Computed values

Within MACE-MPA-0 (machine-learned potential), TaIr₂Ga in #139 is found to have a shear modulus (Hill average) of 100.9 GPa, a Young's modulus (Hill average) of 270.3 GPa, an elastic constant C11 of 396.9 GPa, an elastic constant C12 of 254.3 GPa, an elastic constant C13 of 213.2 GPa and an elastic constant C33 of 373.8 GPa.

Within PET-OMAD-S (machine-learned potential), Ti₃Pt₂Ga in #123 is found to have a lowest optical phonon at the zone centre (negative if imaginary) of 65.63 cm⁻¹.

NiPt₂Cu₂Ga in #10 was studied in HSEsol, where its volume equals 13 Å³/atom.

Sc₃Zn₄Si₂ in #189 was studied in TM (remark: doubtful: it includes the strain energy of another functional's geometry), where its formation energy equals -0.6 eV/atom.

Sc₂AgZn in #63 was studied in N12, where its volume equals 19 Å³/atom.

Within optB86b-vdW, Sr₂Ag₂Al in #71 (remark: doubtful: it includes the strain energy of another functional's geometry) is found to have a formation energy of -0.3 eV/atom.

Sc₂CuAgSn₂S₆ in #8 (-1% uniaxial strain along [100]) was studied in HSE06, where its computed band gap equals 1.4 eV.

Na₂BiInS₄ in #10 (on the lattice of Na2BiInSe4) was studied in PBEsol (remark: without LO-TO splitting), where its highest zone-center phonon frequency equals 243 cm-1.

Within PET-OMat-S (machine-learned potential), Ba₂SrCaAu in #123 is found to have a bulk modulus of 17 GPa.

NbCu5 in Cmmm was studied in HSE06 (remark: without LO-TO splitting), where its highest zone-center phonon frequency equals 243 cm-1.

Cs2Rb2BeAsP in R3m was studied in BEEF-vdW, where its bulk modulus equals 13 GPa.

Within DD-RSH-CAM, Cu₂SnBr₆ in #148 is found to have a computed smallest direct gap of 2.696 eV.